- WSe2 (dopant: Ta, doping density: 10^20.7/cm³, growth: 900 °C at anion share 0.5): VASP (PBEsol) log10 of the free hole concentration p in cm⁻³ 20.70, log10 concentration at the solubility limit (at./cm³) 21.10, dopant chemical potential relative to saturation -0.256 eV
- MoS2, doped with 10^20.5 cm⁻³ Nb, grown at 800 °C with anion share 0.8 and 10^−1.5 bar of hydrogen, annealed at 475 °C: VASP (PBEsol) (remark: hydrogen from H2 or its compound with the anion, whichever gives it the lower chemical potential) log10 of the free hole concentration p in cm⁻³ 20.50, thermal ionisation energy of the acceptor 0.0980 eV, log10 concentration at the solubility limit (at./cm³) 20.78, dopant chemical potential relative to saturation -0.178 eV